First-principles data

ordered Sn0.6Si0.4 (space group R-3m, No. 166), (0001)-plane biaxial strain: -1% by PBEsol -> V/N 28.0 Å3/atom
L12 Pd3Fe, under an applied pressure of 5 GPa by HSEsol -> mean density of states in a window of roughly ±0.2 eV centred on EF 0.313 states/eV per atom, DOS spin polarization near EF -51.52 %, maximum atom-resolved spin moment 3.798 μ_B; vs observed: Pd3Fe (Pm-3m) at ambient pressure: ordered moment = 2.86 μB (for Fe, ordered alloy, neutron diffraction)
SnGe3Se3Te (space group Pm, No. 6) by PBE0@PBE -> theoretical lowest direct bandgap 1.696 eV
BaCu2As2 (space group P4/nmm) by r²SCAN (remark: doubtful) -> mean density of states in a window of roughly ±0.2 eV centred on EF 0.387 states/eV per atom
Zn2AgMgSe4 (space group Ama2, No. 40) by PET-OMat-S (machine-learned potential) -> Voigt–Reuss–Hill shear modulus 12.68 GPa, polycrystalline Young's modulus (Hill) 35.06 GPa, Poisson's ratio (Voigt–Reuss–Hill average) 0.383, speed of sound (longitudinal, polycrystalline) 3.746 km s⁻¹, vt (polycrystal) 1.633 km s⁻¹, elastic Debye temperature θD 187.1 K
Ag2CdGeS3Se (space group Cm) by HISS -> theoretical lowest direct bandgap 1.960 eV
Ni7Co2 (space group P-31m, No. 162) by LDA+SOC -> magnetization M 0.82 μ_B/atom
CoK2Te2 (space group Ibam, No. 72), ISPIN = 1 by PBEsol (remark: doubtful: the average over energy may be far from the value at the Fermi level itself, and can even change the other way) -> mean density of states in a window of roughly ±0.4 eV centred on EF 1.046 states/eV per atom
U3Si (triuranium silicide) (space group I4/mmm, No. 139), relaxed from Fmmm by HSE06 -> mean density of states in a window of roughly ±0.2 eV centred on EF 1.111 states/eV per atom
InAu4Sb3 (space group Cmmm, No. 65) by MACE-MPA-0 (machine-learned potential) -> Voigt–Reuss–Hill shear modulus 11.71 GPa, polycrystalline Young's modulus (Hill) 33.20 GPa, Poisson's ratio (Voigt–Reuss–Hill average) 0.418, speed of sound (longitudinal, polycrystalline) 2.745 km s⁻¹, vt (polycrystal) 1.031 km s⁻¹, elastic Debye temperature θD 120.9 K
Cs2SiCl5Br (space group I4mm, No. 107) by r2SCAN+D3(BJ) -> electron effective mass 0.64 m_0
C9H6FeO8 (space group P-1, No. 2), under an applied pressure of 0.5 GPa by r2SCAN+D3(BJ) -> lowest zone-centre optic mode frequency (negative when imaginary) 38.40 1/cm